PBEsol on r²SCAN+rVV10 geometries run on free-standing Hf0.5Zr0.5O2 slab (parent phase: polar orthorhombic Pca21, orientation: (001), cation layers: 6), polar axis c, Hf and Zr in alternate planes, 1×2 cell, with 2 × (OH⁻ added on the positive face and H⁺ added on the negative face), doped with 1 La for Hf and 1 interstitial H per 53 Å² cell, dopants in the outermost cation layer at the polarization's negative face (remark: not checked against measurements; sensitive to the arrangement of H) finished: change on doping in the vacuum-level step (polarization's positive face minus polarization's negative face) = 0.47 eV
r²SCAN+rVV10 run on a free-standing (001) film of 6 cation layers cut from polar orthorhombic (Pca21) HfO2, polar axis c, 1×2 cell, with 2 × (OH⁻ added on the positive face and H⁺ added on the negative face), doped with 1 Nb for Hf and 1 N for O per 52 Å² cell, dopants in the outermost cation layer at the polarization's positive face (remark: not checked against measurements; includes a lasting rearrangement of the host; sensitive to the arrangement of H) finished: change on doping in the vacuum-level step (polarization's positive face minus polarization's negative face) = -0.56 eV